Calculated properties

Q: What does rev-vdW-DF2 give for an interstitial nitrogen impurity just beneath the (100) face of molybdenum (N coverage 5.0 atoms/nm² (4 per cell), most weakly bound atom at its most stable site 2.15–4.3 Å below the surface, the rest staying adsorbed)?
A: The height of N relative to the top atomic plane of the clean surface is -2.79 Å, the nearest N–Mo separation is 1.98 Å, the distance from N to its nearest N neighbor in the adlayer is 5.60 Å and the Bader charge of the nitrogen atom is -1.43 e.

Task: estimate the LAK + defect scattering theory result for interstitial C next to a vacancy of Zr in ZrAl (Cmcm) (in a hole beside the vacant site) (remark: not checked against measurements).
Answer: direction-averaged residual resistivity per atomic percent in the dilute limit 52.2 μΩ cm per at.%

Task: estimate the LAK on r2SCAN geometries result for an O atom (bonded to 2 Ga and 1 Zn; 3.16 Å from the defect) at an O vacancy with one H 2.5 Å away (charge -1; as H on metal; the missing O was bonded to 1 Ga and 2 Zn; the metals nearest to the vacant site are Ga at 1.6 Å, Zn at 1.7 Å, Zn at 2.2 Å, Ga at 2.9 Å and Ga at 3.3 Å) in amorphous gallium zinc oxide with an atomic Ga:Zn ratio of 1:1 (remark: such values missed their lab check; a learned potential made the glass; metals trap two of the electrons).
Answer: nuclear quadrupole coupling constant C_Q of ¹⁷O 4.62 MHz

Task: estimate the DFT (r2SCAN) result for a Wᵢ center in α-aluminum oxide (R-3c) (spin magnetic moments of 2 and 1 μB in charge states +2 and +1, respectively) (remark: this method missed its lab check).
Answer: (+2/+1) thermodynamic transition level above the valence band edge 4.71 eV and (+2/+1) thermodynamic transition level below the conduction band edge 2.44 eV

Q: What does r2SCAN+rVV10 give for acetylacetone (enol) adsorbed on AlN(10-10), with one NH2 on each top Al and one H on each top N (coverage 1.08 per nm², reacted: split into C5H7O2 (unbound) and H (on N), 1 O-H bond opened) (remark: not checked against measurements; other products may be lower)?
A: The reactive adsorption energy from the gas (negative if exothermic) is -1.22 eV.

Task: estimate the DFT (r2SCAN) result for Mo on Al's site in RhAl (Pm-3m) (remark: not checked against measurements).
Answer: heat of solution of molybdenum (references: bulk Mo and bulk Al) 3.67 eV

Q: What does r2SCAN+rVV10//rev-vdW-DF2 give for the surface step Si(CH₃)₂(CHCH₂)* → Si(CH₃)₂* + CH₂CH* on aluminum/copper-terminated θ-CuAl₂(101) (remark: not checked against measurements)?
A: The ΔE of reaction with adsorbates at infinite separation is -0.02 eV.

Task: estimate the DD-r2SCAN result for the (v(O) + Mg(Si)) complex in low quartz (silica) (total magnetization (μB): 0 for q = +2, 1 for q = +1, metastable minimum for q = +1) (remark: it has rearranged away from the named sites; a lower electronic state was found; an unsure charge correction; such values missed their lab check).
Answer: E_em^vert (e⁻ capture, initial q = +2) 1.94 eV and E_opt (vertical), hole photoionization to the valence band from charge +2 8.64 eV